Calculated properties

formula & symmetry & system & method & remark & ε$_⊥$ (normal to the (001) plane) [%] \\
\hline
D023 ZrAl$_3$ & I4/mmm & (001) in-plane biaxial strain of -1% & PBEsol & - & 0.430 \\
tetragonal TiRh & - & (001) in-plane biaxial strain of +1.2% & r2SCAN & - & -1.643 \\
MgNiH2 & P4/mmm & +1% biaxial strain in the (001) plane & PBEsol & doubtful & -0.892 \\
NbH & I4/mmm & (001) in-plane biaxial strain of +1.5% & r2SCAN & - & -1.087 \\
PdAs$_2$ & I4/mmm & (001) in-plane biaxial strain of -1.2% & PBE+D3(BJ) & - & 1.539 \\
BaCo$_2$As$_2$ & I4/mmm & (001) in-plane biaxial strain of +4.5% & PBEsol & - & -5.741 \\
ordered Zr$_{0.5}$Hf$_{0.5}$O$_2$ & I$\bar{4}$m2 & (001) in-plane biaxial strain of +3% & PBEsol & - & -3.475 \\
Cu2ZnSnS4 & I-4 & -0.8% biaxial strain in the (001) plane & PBEsol & - & 1.034 \\
ZrCuSiAs & P4/nmm & (001) in-plane biaxial strain of +2% & r2SCAN & - & -1.827 \\
MgTi$_{11}$Si$_8$ & P4/m & (001) in-plane biaxial strain of -0.8% & PBE & - & 0.827 \\
ordered PbZr$_{0.5}$Ti$_{0.5}$O$_3$ & I4mm & (001) in-plane biaxial strain of -0.75% & PBEsol & - & 1.163 \\
Sc$_5$N$_4$P & I4/m & (001) in-plane biaxial strain of +2.25% & PBE & - & -1.110 \\